baddeleyite-type HfO2, (Mg_Hf + Cu_i) complex, charge 0, spin 1/2, about C1 symmetry, nucleus: Cu with 4 O at 1.90 to 1.95 Å, 1 Mg at 2.46 Å and 1 Hf at 2.65 Å, part of the defect and with the most spin; DD-PBE0 on HSE06 geometries; local spin population from Voronoi analysis: 0.649 electrons
H/Si0.5Ge0.5(100)-(2×1) at a coverage of one H on each dimer atom, etch step (*Ge)(*Si)(*SiH)GeH + HCl(g) → (*Si)(*SiH)GeHCl + *GeH (HCl breaking the Ge-Ge back bond), initial d(Ge–H) = 1.54 Å, d(Ge–Si) = 2.40 and 2.46 Å, d(Ge–Ge) = 2.44 Å at the reacting Ge, cleaved bond 2.44 Å, cell area 1.22 nm²; r2SCAN+rVV10 (remark: one random arrangement of the alloy); shift in the out-of-plane dipole per cell relative to the pre-step surface (positive toward vacuum, after reaction and loss of any volatile product): -0.22 e Å
a-InGaZnO (In:Ga:Zn = 2:3:1), O atom (bonded to 1 In and 2 Ga at 1.84 to 2.09 Å), non-defective cell, melt-quench realization 8; HSE06 on r2SCAN geometries (remark: such values missed their lab check; a learned potential made the glass); ¹⁷O C_Q: 5.46 MHz
the gas-phase reaction AlCl3(py) → AlCl3 + pyridine, py: pyridine; a collision-limit estimate on ωB97M-V//PBE0-D3(BJ) (remark: not checked against measurements); upper bound on log10(k∞/s⁻¹) at 200 °C: -0.4; upper bound on log10(k∞/s⁻¹) at 300 °C: 2.9